## Au-Cu-In compound Au₃CuIn in P2₁/c, (001) face, 8.3 Å film
DFT-PBEsol results
work function: 4.57 eV

## Y₃AsS₂ in P3̄m1, (112̄0) face, 3.9 Å film
r2SCAN+SOC results
calculated band gap: 0.00 eV

## In₂GaSb₃ (indium gallium antimonide) in C2/m, Zn substitutional on Ga, 1 in 4
DFT-PBEsol results
lattice constant a: 6.062 Å
length of lattice vector b: 5.919 Å
c-axis length: 17.31 Å
avg. dopant–NN distance (8 neighbors): 3.030 Å
change in average atomic volume: 0.236 %

## Ta-V-Fe compound TaVFe₄ in F4̄3m, neutral Ta-on-vanadium antisite, 24-atom cell
PBEsol+SOC results
remark: doubtful
D(E) averaged from about 0.4 eV below to about 0.4 eV above EF: 1.288 states/eV per atom
highest atom-resolved orbital moment mL in absolute value: 0.098 μ_B

## Ta-Pt compound Ta₄Pt in I4/m, (100) face, 10.6 Å film
r2SCAN+D3(BJ)+SOC results
work function: 3.86 eV

## HgZn4S3Se2 in Imm2, (100) surface, 5.9 Å film
DFT-HSE06 results
surface energy σ: 0.40 J/m²

## ZrPd₂Si₂ (zirconium palladium silicide) in Cmc2₁, (010) face, 22.4 Å film
r2SCAN+D3(BJ)-ATM+SOC results
work function: 4.36 eV

## AgMnSe₂ (silver manganese selenide) in P3̄m1, (101̄0) face, 13.0 Å film
optB88-vdW results
remark: doubtful: it includes the strain energy of another functional's geometry
surface energy σ: 0.61 J/m²

## Fe-Ga compound Fe₈Ga in I4/mmm
DFT-r2SCAN results
D(E) averaged from about 0.4 eV below to about 0.4 eV above EF: 0.641 states/eV per atom
spin polarisation in the vicinity of the Fermi level: -45.93 %
largest single-site spin moment (m_max): 2.755 μ_B

## CaAg₂SnS₄ (calcium silver tin sulfide) in I4̄2m, neutral Ag vacancy, 32-atom cell
DFT-PBEsol results
calculated max. energy gap near EF: 1.007 eV
calculated energy separation between the highest filled and lowest empty states: 0.000 eV

## ScInAlN₃ (scandium indium aluminum nitride) in P3m1
DFT-PBEsol results
calculated max. energy gap near EF: 0.982 eV
calculated energy separation between the highest filled and lowest empty states: 0.982 eV

## HfTiSe4 in Imma, (110) surface, 12.9 Å film
HISS results
IP: 6.14 eV

## L12 Pt₃Al, Si substitutional on Pt, 16.7% Si
LAK results
D(E) averaged from about 0.4 eV below to about 0.4 eV above EF: 0.394 states/eV per atom

## Sr₃Bi₂Se₆ (strontium bismuth selenide) in R3̄m, Sn substitutional on Bi, 1 in 6
GW (G₀W₀@r2SCAN) results
remark: doubtful
calculated max. energy gap near EF: 0.550 eV
calculated energy separation between the highest filled and lowest empty states: 0.550 eV

## Sc-Mo-Al compound ScMo₂Al₄ in I4/mmm, (101) face, 16.5 Å film
DFT-HSE06 results
remark: doubtful: it includes the strain energy of another functional's geometry
surface energy σ: 1.91 J/m²

## Ta-Ti-Mo-Pt compound Ta₃TiMo₂Pt₂ in I4mm
DFT-HSE06 results
atomic volume: 16.3 Å³/atom

## TiNbO₄ (titanium niobium oxide) in I4₁md, (110) face, 7.1 Å film
DFT-PBEsol results
work function: 4.47 eV

## V₂O₃ (vanadium oxide) in C2/m, (100) face, 19.9 Å film
DFT-HSE06 results
work function: 5.07 eV
experiment: V2O3 (R-3c): work function = 4.9 eV (average for clean surface)

## Bi₂InFeO₆ (bismuth indium iron oxide) in R3, neutral Bi vacancy (site 1 of 2), 30-atom cell
PBEsol+SOC results
net spin magnetisation per cell: 11.96 μ_B
largest single-site spin moment (m_max): 3.830 μ_B
highest atom-resolved orbital moment mL in absolute value: 0.019 μ_B

## Rh₄NiSi₂ (rhodium nickel silicide) in R3̄m, neutral Rh vacancy (5-fold site), 28-atom cell, from the pure elements
DFT-HSE06 results
remark: doubtful: it includes the strain energy of another functional's geometry
energy of formation: 0.77 eV

## Zr-Ag compound ZrAg₅ in P4/mmm, (110) face, 8.3 Å film
DFT-PBEsol results
surface energy σ: 1.32 J/m²

## Pt-Cu-Zn compound PtCu₃Zn in C2/m
DFT-PBEsol results
D(E) averaged from about 0.2 eV below to about 0.2 eV above EF: 0.332 states/eV per atom

## MgO2 in Pa-3, P substituting for Mg, 1 in 8
GAM results
net spin magnetisation per cell: 3 μ_B
largest single-site spin moment (m_max): 0.325 μ_B

## Nb₄InC₂P in P6̄m2, Cl substitutional on P, 1 in 4
DFT-r2SCAN results
D(E) averaged from about 0.4 eV below to about 0.4 eV above EF: 0.411 states/eV per atom